DFT results

Task: estimate the EAM (force field) result for Co5Al3 in P3m1 (on the lattice of Cu5Al3).
Answer: elastic tensor component C44 36.44 GPa, Poisson's ratio νH in the Hill approximation 0.323, polycrystalline P-wave velocity 4.977 km s⁻¹, S-wave velocity of the polycrystalline material 2.546 km s⁻¹ and θD^el 354.3 K

Task: estimate the PET-MAD-S 1.6 (machine-learned potential) result for Hg₈S₃Se₄Te in P4/mmm, No. 123.
Answer: G_VRH 17.71 GPa, E_Hill 48.14 GPa, elastic tensor component C11 82.96 GPa, elastic tensor component C12 41.52 GPa, elastic tensor component C13 46.65 GPa and elastic tensor component C33 78.58 GPa